Computed values

| Formula | Case | Functional | Remark | Result |
|---|---|---|---|---|
| hydroxylated monoclinic HfO2(-111), with 2.3 terminal OH, 2.3 bridging OH and 2.3 H2O per nm² | surface O atom (bonded to 3 Hf; 2.2 Å below the surface's top heavy atom; one of 6 alike) | HSE06 ΔSCF on r2SCAN+rVV10 geometries | its lab check passed, but had no case like this | core-level O 1s binding energy (from the vacuum level, calibrated to one measured line) 534.27 eV; core-level O 1s binding-energy shift (relative to the substrate's own line) -0.46 eV |
| a-SiO2 (4.1 OH/nm²) | surface O atom (bonded to Si, and to Mo of the adsorbate; accepting an H bond from O; 0.7 Å below the adsorbate-free surface's top heavy atom) beside reacted Mo(NtBu)2(NMe2)2 (turned into C12H31MoN4 (with H from the slab, on O)), adsorbed at an areal density of 0.34/nm² | PBEsol ΔSCF on r2SCAN+rVV10 geometries | its lab check passed, but had no case like this; one small patch, and a learned potential made the glass; the surface is metastable, as it has a lower form; other products may be lower | core-level O 1s binding energy (from the vacuum level of the adsorbate-free surface, calibrated to one measured line) 536.37 eV; core-level O 1s binding-energy shift (relative to the substrate's own line) -1.79 eV |
| hydroxylated α-Al2O3(0001) termination with 15.3 μ-OH/nm² | O atom (in C3H7AlO; bonded to C and Al) of the adsorbed product of the step O-H* + O-AlMe(OiPr)* → (O)2Al(OiPr)* + CH4 (earlier: AlMe2(OiPr) monomer binds at O-H and loses Me as CH4), adsorbed at an areal density of 0.73/nm² | r2SCAN ΔSCF on r2SCAN+rVV10 geometries | its lab check passed, but had no case like this; the product may have lower forms | core-level O 1s binding energy (from the vacuum level of the adsorbate-free surface, calibrated to one measured line) 535.40 eV; core-level O 1s binding-energy shift (relative to the substrate's own line) 1.16 eV; initial-state part of the O 1s shift (relative to the substrate's own line) 0.50 eV; final-state (screening) part of the O 1s shift (relative to the substrate's own line) 0.66 eV |